Task: estimate the HSE06@PBE result for SnSiO4 in Cc (+1.2% uniaxial strain along [010]).
Answer: calculated bandgap energy 4.88 eV

Q: What does GGA-PBEsol give for WMoO6 in P21/m (-0.5% biaxial strain in the (001) plane)?
A: The longest O bond length in the first coordination shell is 1.898 Å and the out-of-plane strain normal to (001) is 0.405 %.